Computed values

Calculations on Ge9Si25P2 (space group Cm) (close pair) with MACE-MPA-0 (machine-learned potential) yield a pair binding energy (negative = bound) of 0.279 eV.